Calculated properties

* orthorhombic HfScAgS$_{4}$ [Imma], negative charge carriers (e⁻): r2SCAN + spin-orbit coupling (remark: The undoped crystal's own electrons and holes change the coefficient by 10 μV/K or more up to 10¹⁸ per cm³ at 900 K, and the second set's often at heavier doping and lower temperature too. Those values hang on the gap, and on giving electrons and holes the same relaxation time. r2SCAN usually makes a gap too narrow. HSE06 gives these bands a gap of 1.55 eV) S (600 K, doping 1e+18 cm⁻³) -533 uV/K, S (600 K, doping 1e+19 cm⁻³) -341 uV/K, S (600 K, doping 1e+20 cm⁻³) -185 uV/K, S (600 K, doping 1e+21 cm⁻³) -85 uV/K
* anatase TiO$_{2}$, p-type transport: PBEsol on HSE06 bands (remark: The power factor isn't converged with the carriers' mesh of wavevectors) drift mobility at 300 K 22 cm² V⁻¹ s⁻¹, weighted mobility μ$_{w}$ at 300 K 180 cm² V⁻¹ s⁻¹, D(300 K) 0.57 cm²/s, momentum relaxation time at 300 K 22 fs, relative contribution of the acoustic branches to electrical resistivity (nearest 5%) 0.00, 300 K effective mass for conductivity calculations 1.8 m_e